At the r²SCAN+SOC level, Mo2Pt9Cu in P4/mmm shows a magnetic anisotropy constant of -1.05 MJ/m³ and a magnetic anisotropy energy of -0.59 meV per magnetic atom.
At the r²SCAN+SOC level, PbZnMnF6 in P-31c shows a magnetic anisotropy constant of -0.031 MJ/m³ and a magnetic anisotropy energy of -0.026 meV per magnetic atom.